Calculated properties

* OH-terminated amorphous SiO₂ (4.1 OH nm⁻²), C atom (in C4H11OSi; bonded to 3 H and C) of the adsorbed product of the step O-H* + SiMe3(OEt) → O-SiMe2(OEt)* + CH4, adsorbate coverage of 0.69 per nm²: PBEsol ΔSCF on r2SCAN+rVV10 geometries (remark: not checked against measurements; one small patch, and a learned potential made the glass; the surface is metastable, as it has a lower form; the product may have lower forms) core-level C 1s binding-energy shift (relative to C bonded to 3 H and C in gaseous SiMe3(OEt)) -0.14 eV
* (110) surface of molybdenum with a 2×1 superstructure of oxygen in threefold hollows at half-monolayer coverage, C atom (bonded to H and 2 C; one of 4 alike) of intact adsorbed benzotriazole, adsorbate coverage of 0.89 per nm²: PBEsol ΔSCF on r2SCAN+rVV10 geometries (remark: not checked against measurements) core-level C 1s binding-energy shift (relative to C bonded to H and 2 C in gaseous benzotriazole, 1.38 and 1.40 Å from its heavy neighbours, after adding the adsorbate-free surface's work function) -1.18 eV
* clean (0001)-oriented α-Al₂O₃ surface, C atom (in C2H7Si; bonded to 3 H and Si; one of 2 alike) of reacted SiHMe3 (split into C2H7Si (on Al and O) and CH3 (on Al)), adsorbate coverage of 0.73 per nm²: PBEsol ΔSCF on r2SCAN+rVV10 geometries (remark: not checked against measurements; other products may be lower) core-level C 1s binding-energy shift (relative to C bonded to 3 H and Si in gaseous SiHMe3) -0.61 eV
* clean Ir(111), C atom (in C2H6N; bonded to 3 H and N; one of 2 alike) of the adsorbed product of the step Hf(NMe2)4 → Hf(NMe2)3* + NMe2*, adsorbate coverage of 0.98 per nm²: RPBE ΔSCF on r2SCAN+rVV10 geometries (remark: not checked against measurements; the product may have lower forms) BE(C 1s) + Φ(adsorbate-free surface) − BE(C 1s, C bonded to 3 H and N in Hf(NMe2)4 gas) -0.48 eV
* pristine p(2×2)-reconstructed Si(100) with buckled dimers, C atom (bonded to 3 H and N; one of 2 alike) of intact adsorbed SiH3(NMe2), adsorbate coverage of 0.85 per nm²: PBEsol ΔSCF on r2SCAN+rVV10 geometries (remark: not checked against measurements; at best metastable, as a reacted form is lower) core-level C 1s binding-energy shift (relative to C bonded to 3 H and N in gaseous SiH3(NMe2)) -0.65 eV
* nitrided SiO2 on the polar faces of 4H-SiC, C atom (bonded to 1 H at 1.09 Å and 3 Si at 1.87 to 1.92 Å; 0.9 Å into the 4H-SiC from the interface at the C face (000-1) of 4H-SiC) in a stack: HSE06 ΔSCF (remark: atoms' shifts narrowly missed their lab check; one small model of the interface) EB − ⟨EB⟩ for C 1s (average taken inside the 4H-SiC) 0.53 eV
* bare RuAl(110), C atom (bonded to H and 2 C, and to Ru of the surface; one of 4 alike) of intact adsorbed CpH, coverage 1.00 per nm²: RPBE ΔSCF on r2SCAN+rVV10 geometries (remark: not checked against measurements) core-level C 1s binding-energy shift (relative to C bonded to H and 2 C in gaseous CpH, 1.35 and 1.50 Å from its heavy neighbours, after adding the adsorbate-free surface's work function) -1.64 eV
* bare β-Si3N4(0001), C atom (in C4H11NSi; bonded to 3 H and Si) of reacted SiMe3(NMe2) (split into C4H11NSi (on N and Si), H (on N) and CH3 (on Si)), coverage 0.67 per nm²: HSE06 ΔSCF on r2SCAN+rVV10 geometries (remark: not checked against measurements; the surface is metastable, as it has a lower form; other products may be lower) C 1s BE shift referenced to C attached to 3 H and one Si in TMSDMA vapor 0.64 eV
* Ru(0001), with a quarter layer of O in hcp hollows (2×2), C atom (bonded to N and 2 C; 2.8 Å above the adsorbate-free surface's top heavy atom) of intact adsorbed benzotriazole, coverage 0.99 per nm²: r2SCAN ΔSCF on r2SCAN+rVV10 geometries (remark: not checked against measurements) core-level C 1s binding-energy shift (relative to C bonded to N and 2 C in gaseous benzotriazole, 1.36, 1.39 and 1.41 Å from its heavy neighbours, after adding the adsorbate-free surface's work function) -0.84 eV, initial-state part of the C 1s shift (relative to C bonded to N and 2 C in gaseous benzotriazole, 1.36, 1.39 and 1.41 Å from its heavy neighbours, after adding the adsorbate-free surface's work function) 1.68 eV, final-state (screening) part of the C 1s shift (relative to C bonded to N and 2 C in gaseous benzotriazole, 1.36, 1.39 and 1.41 Å from its heavy neighbours, after adding the adsorbate-free surface's work function) -2.52 eV
* clean a-InGaZnO₄ slab, C atom (in CH3Al; bonded to 3 H and Al) of the adsorbed product of the step AlMe2* → AlMe* + Me* (earlier: AlMe3 monomer dissociates at its bond to Me), adsorbate coverage of 0.86 per nm²: PBEsol ΔSCF on r2SCAN+rVV10 geometries (remark: not checked against measurements; one small patch, and a learned potential made the glass; the product may have lower forms) chemical shift of the carbon 1s binding energy relative to carbon bound to 3 H and Al in vapour-phase trimethylaluminium 0.00 eV
* 4H-SiC, (F_C + V_C) complex, 4H polytype, charge +1, on the C site with 4 Si at 1.89 Å and the C site with 4 Si at 1.88 to 1.90 Å, atom: C with 4 Si at 1.89 to 1.96 Å, 2.9 Å from the defect: r2SCAN ΔSCF (remark: such values missed their lab check) C 1s XPS chemical shift vs. the equivalent site in the defect-free crystal 0.57 eV, C 1s XPS chemical shift vs. the mean of all carbon sites in the defect-free crystal 0.59 eV, initial-state C 1s binding-energy shift with respect to the corresponding site in the pristine crystal 0.75 eV, ΔEB(C 1s) due to final-state effects (vs. the same site in the pristine host) -0.18 eV
* bare CoSi2(111), ending in a Si-Co-Si trilayer, C atom (bonded to 2 H and O, and to Si of the surface) of intact adsorbed HCHO, coverage 0.91 per nm²: PBEsol ΔSCF on r2SCAN+rVV10 geometries (remark: not checked against measurements) C 1s binding energy shift relative to C bonded to 2 H and O in gas-phase HCHO, with the work function of the adsorbate-free surface added -4.29 eV
* hydroxylated m-ZrO₂(-111) slab with 4.5 bridge-bonded OH per nm² of surface, C atom (in C6H18HfN3; bonded to 3 H and N; one of 6 alike) of the adsorbed product of the step O-H* + Hf(NMe2)4 → O-Hf(NMe2)3* + HNMe2, adsorbate coverage of 0.75 per nm²: r2SCAN ΔSCF on r2SCAN+rVV10 geometries (remark: not checked against measurements; the product may have lower forms) C 1s XPS chemical shift vs. C bonded to 3 H and one N in gaseous tetrakis(dimethylamido)hafnium -0.91 eV, C 1s binding-energy shift excluding final-state relaxation (reference: C bonded to 3 H and N in the gas-phase Hf(NMe2)4 precursor) 0.26 eV, C 1s BE shift, final-state part (ref. C bonded to 3 H and N in TDMAH gas) -1.17 eV
* clean Cu(111), C atom (bonded to N and 2 C; C-N 1.36 Å, C-C 1.39 to 1.41 Å) of intact adsorbed benzotriazole, adsorbate coverage of 1.14 per nm²: RPBE ΔSCF on r2SCAN+rVV10 geometries (remark: not checked against measurements) core-level C 1s binding-energy shift (relative to C bonded to N and 2 C in gaseous benzotriazole, 1.36, 1.39 and 1.41 Å from its heavy neighbours, after adding the adsorbate-free surface's work function) -0.87 eV
* aminated monoclinic HfO₂(001) with 3.8 × 10¹⁴ cm⁻² bridging NH₂ and 3.8 × 10¹⁴ cm⁻² bridging OH, C atom (in C3H9Si; bonded to 3 H and Si; one of 3 alike) of reacted SiMe3Cl (split into C3H9Si (on N) and Cl (on Hf)), adsorbate coverage of 0.95 per nm²: HSE06 ΔSCF on r2SCAN+rVV10 geometries (remark: not checked against measurements; the surface is metastable, as it has a lower form; other products may be lower) shift of the carbon 1s binding energy from that of carbon bonded to 3 H and one Si in trimethylsilyl chloride vapour -1.05 eV
* bare GaAs (110) substrate, C atom (bonded to O and 2 C; one of 2 alike) of intact adsorbed acetylacetone (enol), adsorbate coverage of 0.74 per nm²: PBEsol ΔSCF on r2SCAN+rVV10 geometries (remark: not checked against measurements; less sure, as electrons probably drifted into a level that the hole pulls down) C 1s CLS (ref. C in gas-phase acacH, bonded to O and 2 C, heavy-neighbour distances 1.25, 1.43 and 1.50 Å) -1.12 eV